{"compound": "amorphous Ga-Zn oxide (Ga:Zn = 2:1)", "system": "O atom (bonded to 2 Ga and 1 Zn; 2.94 Å from the defect) at interstitial H (charge -1; as a hydroxyl; nearest metals Ga at 2.4 Å, Zn at 2.5 Å, Ga at 2.7 Å, Zn at 2.8 Å and Ga at 2.9 Å)", "method": "r²SCAN", "remark": "such values missed their lab check; a learned potential made the glass; metals trap two of the electrons; includes a lasting rearrangement of the glass", "oxygen-17 quadrupolar coupling C_Q [MHz]": 4.83, "asymmetry parameter η of the electric field gradient tensor": 0.75}
{"compound": "pseudomorphic Al0.25Ga0.75N on GaN(0001)", "system": "Ga atom (bonded to 4 N at 1.94 to 1.96 Å; 3.4 Å from the defect's centre; 1.6 Å into the GaN from the interface at the N face (000-1) of GaN) at interstitial H (charge +1; 2.8 Å into the GaN from the interface at the N face (000-1) of GaN) in a stack", "method": "PBEsol ΔSCF on HSE06 geometries", "remark": "atoms' shifts narrowly missed their lab check; one small model of the interface; the alloy is an ordered stand-in", "ΔBE (Ga 2p, same atom, with defect minus without) [eV]": 0.33, "Ga 2p ΔBE, initial-state part (with defect minus without, same atom) [eV]": 0.32, "ΔE_B^final(Ga 2p), screening term only, vs. the same atom without the defect [eV]": 0.01}
{"compound": "HZO", "space_group": "Pc, no. 7", "system": "Ga_Hf–V_O pair, polar orthorhombic phase, Hf and Zr in alternate (001) planes, charge -2, spin 1/2, on the O site with 2 Hf and 1 Zr at a mean 2.11 Å, about C1 symmetry, nucleus: Ga with 2 O at 1.97 to 2.04 Å, part of the defect, 3.05 Å from the atom with the most spin", "method": "DD-PBE0 on HSE06 geometries", "⁶⁹Ga nuclear quadrupole coupling eQV_zz/h [MHz]": -39.2, "spin density integrated over the atom's Voronoi cell [electrons]": 0.230}
{"compound": "the intermediate in the aqueous cleavage of the Si-N bond of Si(OH)2F-NHSiH3 (a cluster model of silicon nitride) by H2F3⁻", "system": "3 further explicit waters, etchant at 1 mol/L, associative path; at this point: adduct", "method": "ωB97M-V/SMD//B3LYP-D4", "Wiberg bond order between the central Si and the leaving N": 0.42, "IAO atomic charge at the Si centre [e]": 1.94, "IAO-derived partial atomic charge on the N being displaced [e]": -0.95}
{"compound": "bare Pt(111)", "system": "ordered monolayer of the phosphonic acid C12H11O3P (R-PO(OH)2 → RPO3H* + ½ H2, R = biphenyl-4-yl)", "method": "optB88-vdW on rev-vdW-DF2 geometries", "remark": "not checked against measurements; a small difference, which magnifies errors", "reaction energy per additional molecule as coverage goes from 3.75 to 4.28 nm⁻² (negative if favourable) [eV]": -1.8}
{"compound": "a-HfO2 with OH coverage of 6.7 nm⁻²", "system": "surface O atom (bonded to 2 Hf; accepting an H bond from N; 1.3 Å below the adsorbate-free surface's top heavy atom) beside reacted Al(NMe2)3 (turned into C6H19AlN3 (with H from the slab, on Hf and O)), coverage 0.84 per nm²", "method": "HSE06 ΔSCF on r²SCAN+rVV10 geometries", "remark": "its lab check passed, but had no case like this; one small patch, and a learned potential made the glass; other products may be lower", "O 1s core ionization energy (relative to the vacuum level of the surface with no adsorbate, calibrated using one experimental peak) [eV]": 534.30, "O 1s relative binding energy (substrate line set to zero) [eV]": -0.05}
{"compound": "the reaction Al(CH3)3* → Al(CH3)2* + CH3* on Ru(0001) precovered with 9.8 O per nm²", "system": "1.02 nm² cell", "method": "r²SCAN+rVV10//rev-vdW-DF2", "remark": "the same calculation in rev-vdW-DF2 missed its lab check on clean surfaces' barriers; any barrier to entering the layer is left out; no saddle, as the path falls straight to the products", "E_max of the proposed path vs. gas-phase reactant [eV]": -1.83}
{"compound": "cubic calcium fluoride", "system": "O_F–O_F pair, in its lowest form at each charge", "method": "HSE06", "remark": "not checked against measurements", "relaxation volume ΔV_rel of the +1 charge state, Fermi energy at the valence band edge [Å3]": 7.8, "relaxation volume for q = +1, E_F at the CBM [Å3]": 20.0}